Within WC, chalcopyrite AgAlS2 (space group No. 122) (0.5 GPa) is found to have a calculated lowest direct bandgap of 1.853 eV. Experiment gives AgAlS2 (chalcopyrite, I-42d) at ambient pressure a band gap of 3.13 eV.

MgTi2Au3 (space group No. 123) was studied in HSE (remark: without LO-TO splitting), where its top zone-centre optical mode equals 235 1/cm.

Within r²SCAN, CaCdF4 (space group No. 59) (superlattice with 2/2 periodicity) (remark: doubtful) is found to have a directional harmonic mean hole mass ⟨1/m_h*⟩⁻¹ of 2.796 m_e.

Zn2SnSiP4 (space group No. 82) was studied in GGA-PBEsol, where its conduction-band effective mass equals 0.39 m_e.

Within GGA-PBEsol, NaLiV2S4 (space group No. 164) is found to have a directional harmonic mean hole mass ⟨1/m_h*⟩⁻¹ of 1.064 m_e, a Hill-averaged shear modulus G_H of 58.50 GPa, a Young's modulus E in the Hill approximation of 142.8 GPa, an elastic stiffness coefficient c11 of 181.1 GPa and an elastic stiffness coefficient c12 of 49.96 GPa.

Within WC, Ca2La4Sn2CN (space group No. 139) is found to have a ΔE_f of -0.84 eV per atom.

Within HSE, TaV2S6 (space group No. 148) is found to have a net magnetization of 0.33 μ_B/atom.

Within r2SCAN+rVV10, NiAg2In (space group No. 139) (at the lattice parameters of AuAg2In) is found to have a near-Fermi-level density of states (DOS, window half-width ≈ 0.2 eV) of 0.490 states/eV per atom and a largest on-site spin moment of 0.000 μ_B.

YScGe2O7 (space group No. 5) was studied in HSE, where its calculated lowest direct bandgap equals 5.946 eV.

Within r²SCAN, FrPtF6 (space group No. 166) ((0001) in-plane biaxial strain of +2%) is found to have a near-Fermi-level density of states (DOS, window half-width ≈ 0.2 eV) of 1.722 states/eV per atom, an elastic strain energy of 1.047 meV per atom and a direction-averaged in-plane stress σ_ip (positive for tension) of 0.326 GPa.

Mg4HfGeO8 (space group No. 216) was studied in PET-OMat-S (machine-learned potential) (remark: without LO-TO splitting), where its top zone-centre optical mode equals 790 1/cm.

Ba2ZnF6 (space group No. 164) (uniaxial strain ∥ [0001]: +0.75%) was studied in r²SCAN, where its mean high-frequency relative permittivity equals 2.571, its static refractive index n(0) averaged over directions equals 1.603 and its signed birefringence (n_ε − n_ω) equals -0.003.

YPtP (space group P-6m2) was studied in WC+SOC, where its calculated energy band gap equals 0.00 eV.

ZrPtO4 (space group I41md) was studied in r²SCAN, where its directional harmonic mean hole mass ⟨1/m_h*⟩⁻¹ equals 1.581 m_e.

B4PAs2Sb (space group Pmm2) was studied in r²SCAN, where its maximum first-shell bond length around phosphorus equals 2.027 Å.

MgIn2ZrN4 (space group I-42m) was studied in HSE, where its cell volume per atom equals 14.8 Å3/atom.